Q: What does DFT-r2SCAN give for KInO2 [Pna21]?
A: The mean atomic volume is 18 Å3/atom.

Task: estimate the r²SCAN+rVV10 result for Sn6TeSe3 [Amm2].
Answer: density 6.270 g/cc, average nearest-neighbor distance 2.868 Å, a 5.757 Å, cell length b 5.748 Å, c 17.24 Å and mean distance between the Sn site and its first-shell neighbors 3.504 Å

Q: What does PET-OMAD-S (machine-learned potential) give for Cd3Be2Se2Te3 [R3m]?
A: The mean atomic volume is 27 Å3/atom.

Q: What does PET-MAD-S 1.6 (machine-learned potential) give for TaSc2Ru3 [P4/mmm] (lattice parameters set to TaTi2Ru3 values) (remark: without LO-TO splitting)?
A: The highest optical phonon frequency at Γ is 340 cm⁻¹.

Task: estimate the DFT-HSE06 result for HgMg3S4 [R3m].
Answer: calculated Eg 2.2 eV

Q: What does MS2 give for ZnGaN2 [P-4m2]?
A: The N(E) within ~0.4 eV of EF is 0.455 states/eV per atom.

Task: estimate the optB88-vdW result for SrMn2NAs [Cmcm].
Answer: largest on-site spin moment 2.424 Bohr magnetons

Task: estimate the r²SCAN+rVV10 result for SrRu2O6 [P-31m] (+1.6% biaxial strain in the (10-10) plane, other dimensions held).
Answer: E(ε) − E(0) 4.586 meV/atom and average in-plane normal stress (+ tensile, − compressive) 3.368 GPa

Q: What does DFT-PBEsol give for Li3AlGa2O6 [C2/m]?
A: The electron band mass is 0.45 m_0.

Task: estimate the rVV10 result for NbTe2 [P63/mmc].
Answer: N(E) within ~0.4 eV of EF 0.697 states/eV per atom

Task: estimate the DFT-r2SCAN result for Zr6Ga2Al [P-62m].
Answer: a 7.569 Å, c 3.796 Å, density 6.293 g/cc and average nearest-neighbor distance 2.855 Å

Q: What does r²SCAN+D3(BJ)-ATM give for Li2YSbSe4 [P2/m]?
A: The reciprocal of the direction-averaged inverse hole effective mass is 0.300 m_0.

Task: estimate the BEEF-vdW result for BaCaIrAgN [Imma] ((001) biaxial strain, ε = +0.5%).
Answer: calculated Eg 0.0 eV

Task: estimate the DFT-PBEsol result for ZrVN2 [P-6].
Answer: mean atomic volume 11 Å3/atom

Task: estimate the PET-OMat-S (machine-learned potential) result for Pt2CuAl2 [P3m1].
Answer: elastic stiffness coefficient c44 27.17 GPa, νH 0.390, polycrystalline longitudinal sound velocity 4.310 km s⁻¹, transverse acoustic velocity vT in polycrystalline form 1.830 km s⁻¹ and Debye characteristic temperature from elastic data 244.4 K

Q: What does SCAN give for MoB3 [R-3m]?
A: The N(E) within ~0.2 eV of EF is 0.105 states/eV per atom.